Simulation summary

silicon (100)-(2×1) surface in which every dimer carries one OH group and one hydrogen atom (OH always on the same side of the row), reaction O-H* + MoO2Cl2 → O-MoO2Cl* + HCl, 1.18 nm² cell, gas at 10 Pa; transition-state theory on r²SCAN+rVV10 (remark: this method missed its lab check on sticking probabilities); log10 of the net rate per site in s⁻¹, ignoring competing reactions (150 °C): 2.2; log10 of the net rate per site in s⁻¹, ignoring competing reactions (250 °C): 1.6; log10 of the net rate per site in s⁻¹, ignoring competing reactions (350 °C): 1.1; log10 of the net rate per site in s⁻¹, ignoring competing reactions (450 °C): 0.9
amorphous InGaZnO4, Zn atom (bonded to 5 O; 2.47 Å from the defect) at interstitial H (charge -1; as a hydroxyl; nearest metals Zn at 2.4 Å, Zn at 2.4 Å, Zn at 2.5 Å, In at 2.7 Å and Ga at 2.8 Å); r²SCAN (remark: not checked against measurements; a learned potential made the glass; metals trap two of the electrons, and in HSE06 such forms are almost never as stable as charge +1; includes a lasting rearrangement of the glass; without the cell's charged background, about 0.2 eV higher per unit of positive charge; with the core hole its sign may differ); initial-state Zn 1s binding-energy shift (relative to its element's mean in the defect-free film): 0.08 eV; initial-state Zn 1s binding-energy shift (relative to the same atom without the defect): 0.10 eV
wurtzite GaN with Y on 33.3% of the cation sites, stress-free, one quasi-random Ga32Y16N48 cell, uniform polarization reversal through the layered hexagonal structure; r²SCAN+rVV10 (remark: this method missed its lab check; real films switch at far lower fields); intrinsic coercive field from the path's steepest slope (forward): 22.6 MV/cm; intrinsic coercive field from the path's steepest slope (backward): 23.2 MV/cm
the reaction RuO2* → RuO* + O* on Ru(10-11); optB88-vdW//rev-vdW-DF2 (remark: the same calculation in rev-vdW-DF2 missed its lab check); activation barrier from the adsorbed reactant: 0.69 eV; energy of the transition state relative to the gas-phase reactant: -5.43 eV
TaAs (space group I41md), free-standing 0.45 nm thick (112) film, 4 atomic layers, unlike faces with the top one Ta-terminated, 300 K, current along [11-1]; PBEsol + non-self-consistent spin-orbit coupling on rescaled r²SCAN geometries (remark: not checked against measurements; very sensitive to the Fermi level); ballistic conductance per width: 0.266 G₀/nm; ballistic conductance per cross-sectional area: 0.0461 ×10¹⁵ S/m²; ratio to the bulk's ballistic conductance per area: 1.99; ratio to the bulk's conductivity (at the same constant relaxation time): 1.50
splitting of the silicon model compound SiH2(OH)-SiH3 at the Si-Si bond by the HF2⁻ anion in water, 3 further explicit waters, etchant at 1 mol/L, associative path; LC-ωPBE-D3(BJ)/SMD//B3LYP-D4 (remark: this method missed its lab check); Gibbs energy barrier at 25 °C (largest rise from the reactants or any minimum reached first): 80.9 kJ/mol; log10 of the Eyring rate per bond in s⁻¹ (25 °C, 1 mol/L of etchant): -1.4
GaAs (gallium arsenide), Si-for-Ga substitution (SiGa), with the pure elements as reservoirs; r²SCAN with HSE06 band edges (remark: not checked against measurements); formation energy with Fermi level in mid gap: 1.01 eV; most stable charge with Fermi level in mid gap: 1 e
bond-breaking step MoOF4* → MoF4* + O* on oxygen-precovered molybdenum (110), 8.0 O nm⁻², 1.12 nm² cell; harmonic transition-state theory on RPBE//rev-vdW-DF2 (remark: the layer rearranges into a higher form than its reference, and a lower one may exist); log10 of the forward rate constant in s⁻¹ (200 °C): 12.5; log10 of the forward rate constant in s⁻¹ (300 °C): 12.6; log10 of the forward rate constant in s⁻¹ (400 °C): 12.6; log10 of the backward rate constant in s⁻¹ (300 °C, per site at unit coverages): 6.6; log10 of the reaction probability per collision from the gas (300 °C, if the layer doesn't block it): -1.9
gas-phase reaction [MoI5]2 → 2 MoI5; a collision-limit estimate on r²SCAN-D4//PBE0-D3(BJ) (remark: not checked against measurements; a ground state's spin is unsure; at the collision or kT/h limit); log10 of an upper bound on the high-pressure rate constant in s⁻¹ (200 °C): 13.0
Re (rhenium) (space group P63/mmc), Ti dissolved; optB86b-vdW on r²SCAN geometries (remark: the same calculation in r2SCAN missed its lab check on differences between solutes); equilibrium activation energy of diffusion by vacancies, from its most stable site: 4.76 eV
Mg–La pair (neutral atoms, isolated), lowest electronic state found, the interaction energy over the bare nuclei's repulsion; scalar-relativistic r²SCAN (remark: not checked against measurements); screening function (0.25 Å apart): 0.182; screening function (0.3 Å apart): 0.145; screening function (0.35 Å apart): 0.117; screening function (0.4 Å apart): 0.0934; screening function (0.45 Å apart): 0.0758; screening function (0.5 Å apart): 0.0625
α-cristobalite SiO2(101) terminated by 4.9 non-geminal single silanol groups per nm², reaction O-Hf(NEtMe)3* + H2O + H2O → O-Hf(NEtMe)2(OH)* + HNEtMe + H2O (co-reactant's ligand exchange; following O-H* + Hf(NEtMe)4 → O-Hf(NEtMe)3* + HNEtMe; the grafted Hf is bonded to one O and one OH of the surface), 1.63 nm² cell; r²SCAN+rVV10; length of the new Hf-O bond in the product: 1.95 Å
organosilicate glass (SiCOH) with two methyl groups to three Si (modelled as Si27C18O45H54), reaction Si-O + HF → Si-F + H-O of one molecule with one Si-O bond, mean over 3 typical bonds; rev-vdW-DF2 on r²SCAN+rVV10 geometries (remark: the same calculation in r2SCAN+rVV10 missed its lab check on reaction energies; the glass is a bond-switching model); reaction energy (from the free gas and the empty glass, negative if favourable): -0.27 eV
(Y, Ta)-codoped t-ZrO2 (P42/nmc) with dopants on 12.5% and 12.5% of cation sites, respectively, stress-free, one quasi-random Zr24Y4Ta4O64 cell; HSE06 on r²SCAN+rVV10 geometries (remark: not checked against measurements); highest filled level relative to the polar Pca21 phase's (aligned at the anions): -0.12 eV; lowest empty level relative to the polar Pca21 phase's (aligned at the anions): 0.08 eV
beta-silicon nitride, interstitial Cr (Cr(i)); DD-RSH-CAM (remark: a lower state may be missing; a further charge may be stable; the carriers may be the host's own; a charge may not be stable; this method missed its lab check); lowest stable charge: -4 e
1st TS of Si-Ge scission in SiGe wet etching (etchant HF, water solvent, cluster model SiH2(OH)-Ge(SiH3)3), 3 further explicit waters, etchant at 1 mol/L, associative path; at this point: Si-F forms and 2 H transfers; ωB97M-V/SMD//B3LYP-D4; Si-Ge Wiberg bond order (bond to the leaving group): 0.89; intrinsic atomic orbital charge on the central Si: 0.97 e; intrinsic atomic orbital charge on the leaving Ge: -0.34 e; Si-F Wiberg bond order (forming bond): 0.32
freestanding Hf0.5Zr0.5O2 membrane with (010) faces and 6 cation layers, derived from the polar oIII polymorph (Pca2_1), polar axis c, Hf and Zr in alternate planes, at +3% biaxial strain, bare; r²SCAN+rVV10 (remark: not checked against measurements); polar displacement in the film's middle as a share of the bulk's (along the bulk's direction): 125 %; polar displacement of the cations relative to the anions in the film's middle (in-plane magnitude): 0.317 Å; polar displacement of the cations relative to the anions in the film's middle (out-of-plane magnitude): 0.000 Å
amorphous oxide of In and Zn in the atomic ratio 1:3, O atom (bonded to 1 In and 3 Zn; 2.82 Å from the defect) at an O vacancy holding two H (charge +2; as one H on metal and a hydroxyl; the missing O was bonded to 1 In and 3 Zn; nearest metals Zn at 2.0 Å, Zn at 2.3 Å, Zn at 2.4 Å, In at 2.4 Å and Zn at 3.2 Å); HSE06 on r²SCAN geometries (remark: such values missed their lab check; a learned potential made the glass); quadrupole coupling C_Q of ¹⁷O: 1.76 MHz
NiSi (nickel monosilicide) (space group Pnma), interstitial Si (Si(i)), in an open site, not as a dumbbell, lowest such form found; PBEsol + dilute-defect thermodynamics (remark: not checked against measurements); effective (Arrhenius) formation energy at 300 °C (stoichiometric crystal): 3.62 eV; effective (Arrhenius) formation energy at 300 °C (0.2 at.% excess Ni): 4.48 eV; effective (Arrhenius) formation energy at 300 °C (0.2 at.% excess Si): 2.40 eV
N on S's site beside N on S's site across the layer in free-standing monolayer 2H-MoS2; r²SCAN+rVV10 (remark: such values missed their lab check); transition level above valence band (0/-1): 1.47 eV; transition level below conduction band (0/-1): 0.30 eV; transition level relative to the vacuum level (0/-1): -4.69 eV; transition level above valence band (-1/-2): 1.91 eV; transition level below conduction band (-1/-2): -0.14 eV; transition level relative to the vacuum level (-1/-2): -4.25 eV
surface step Al(CH3)* + H* → Al* + CH4* on the Al/Co-terminated CoAl(110) surface; harmonic transition-state theory on rev-vdW-DF2 (remark: this method missed its lab check on barriers; a lower path, on which other bonds change too, may exist); log10 of the forward rate constant in s⁻¹ (200 °C, per site at unit coverages): -9.5; log10 of the forward rate constant in s⁻¹ (300 °C, per site at unit coverages): -5.6; log10 of the forward rate constant in s⁻¹ (400 °C, per site at unit coverages): -3.0; log10 of the backward rate constant in s⁻¹ (300 °C, per site at unit coverages): 2.5
beta-gallium oxide, Zn-for-Ga substitution (ZnGa), tetrahedral Ga site, charge -1, no free-carrier scattering, 1e20 defects/cm³, axes b < c < a; r²SCAN + T-matrix and Boltzmann transport (remark: this method missed its lab check on dopants that give free carriers; the defect's scattering is probably a little low); lattice thermal conductivity at 300 K (along a): 13.7 W/(m K); lattice thermal conductivity at 300 K (along b): 21.9 W/(m K); lattice thermal conductivity at 300 K (perpendicular to a and b): 17.6 W/(m K)
a-HfO2-coated a-SiO2, O atom (bonded to 3 Hf at 2.05 to 2.29 Å; 2.8 Å from the defect's centre; 1.7 Å into the amorphous HfO2 from the interface) at Ti on Hf's site (charge -3; spin moment 1 μB; at the interface) in a stack; HSE06 ΔSCF (remark: atoms' shifts narrowly missed their lab check; one small model of the interface; the mean of any spin-split line; includes a wider rearrangement of the stack; atoms move off their sites); core-level O 1s binding-energy shift (relative to the mean line inside the amorphous HfO2 without the defect): -1.05 eV
amorphous SiBCN network in which 8% of the atoms are hydrogen (simulation cell Si28B24N54C8H10), reaction Si-N + H2 → Si-H + H-N of one molecule with one Si-N bond, at one 1.86 Å bond picked for a low transition state, with the attacked Si bonded to 3 N and 1 C, and the leaving N to 3 Si at angles of 107° and 119° to the bond, at the transition state; r²SCAN+rVV10 (remark: the glass is a bond-switching model); Bader charge of the attacked Si: 2.87 e; Bader charge of the leaving N: -2.10 e; Bader charge of the molecule's attacking H: -0.49 e; Bader charge of the transferred H: 0.35 e
gaseous MoSCl⁻, quintet, anion of: chlorosulfidomolybdenum; PBE0-D3(BJ)//ωB97X-D3(BJ); electronic energy of the triplet relative to the quintet: 0.53 eV
O vacancy in the vicinity of the a-InGaZnO4/a-SiO2 interface, 5.9 Å into the amorphous SiO2 from interface 2, total charge 0, reaction: Si-Si + H2O → Si-OH + H-Si; r²SCAN (remark: one path at one site in one model; not checked against measurements); energy of the initial state relative to the neutral site alone and H2O in the gas: -0.32 eV; energy of the transition state relative to the neutral site alone and H2O in the gas: 1.55 eV; energy of the final state relative to the neutral site alone and H2O in the gas: -0.31 eV
TiCl4 on amorphous Al2O3 with 7.2 OH/nm², coverage 0.90 per nm², intact; ωB97M-V//r²SCAN+rVV10 (remark: not checked against measurements; one small patch, and a learned potential made the glass; the surface is metastable, as it has a lower form); adsorption energy (negative if bound): -1.71 eV
bare Co(0001), reaction [C6H5N]H* + Hf(NMe2)4 → [C6H5N]Hf(NMe2)3* + HNMe2 (Hf(NMe2)4 = tetrakis(dimethylamido)hafnium) at a full inhibitor layer of aniline (bound by aniline → C6H6N* + ½ H2; 2.0 per nm²), less one molecule per cell,, 1.47 nm² cell, gas at 10 Pa; transition-state theory on optB88-vdW//r²SCAN+rVV10 (remark: not checked against measurements; with estimated vibrations); Arrhenius activation energy of the reaction from the adsorbed state (250 °C): 0.57 eV; log10 of the rate constant of the reaction from the adsorbed state in s⁻¹ (250 °C): 4.4; log10 of the reverse rate constant in s⁻¹ (250 °C): 4.2; Arrhenius activation energy of desorption of the gaseous product (250 °C): 0.50 eV; log10 of the rate constant of desorption of the gaseous product in s⁻¹ (250 °C): 12.0; log10 of the reaction probability per collision (250 °C): -2.8
self-trapped holes (a peroxide at charge +2) in amorphous In-Ga oxide (In:Ga = 1:2), on atoms within a few Å of an O site at the top of the valence band, originally bonded to Ga at 1.85 Å, Ga at 1.89 Å, Ga at 1.92 Å, Fermi level at the conduction band minimum, against the perfect film; r²SCAN (remark: a learned potential made the glass; not checked against measurements, and a related check on crystals missed; a single hole may be bound too weakly; one site in one model); formation energy (charge +1): 1.82 eV
amorphous oxide of In and Ga in the atomic ratio 1:1, O vacancy (charge +1; the missing O was bonded to 1 In and 2 Ga; nearest metals Ga at 1.7 Å, In at 1.9 Å, Ga at 2.5 Å, Ga at 3.3 Å and In at 3.4 Å); HSE06 on r²SCAN geometries (remark: not checked against measurements; a learned potential made the glass; this form is never the stable one in HSE06); standard deviation of the whole ESR pattern from In, Ga and H hyperfine splittings: 226.8 mT; standard deviation of the whole ESR pattern from In, Ga and H hyperfine splittings (without the nucleus that adds most): 32.1 mT; participation ratio of the spin (as a share of a cell of about 180 atoms): 0.040
gas-phase conversion of TiI4 to Ti(CH3O)I3 via protonolysis by CH3OH with release of HI; r²SCAN-D4//ωB97X-D3(BJ) (remark: the same calculation in ωB97M-V missed its lab check on activation energies); activation enthalpy at 298 K (from separated reactants, singlet path): 13.7 kJ/mol
1st TS of In-As scission in InAs wet etching (etchant HBr, water solvent, cluster model InCl2(H2O)-AsH2), 3 further explicit waters, etchant at 1 mol/L, its parts already together, a path on which the metal first binds the new group; at this point: In-Br forms; B3LYP-D4/C-PCM; In-As distance (bond to the leaving group): 2.593 Å; magnitude of the imaginary frequency: 44 cm-1; In-Br distance (forming bond): 3.305 Å; angle between the forming bond and the bond to the leaving group: 85 degrees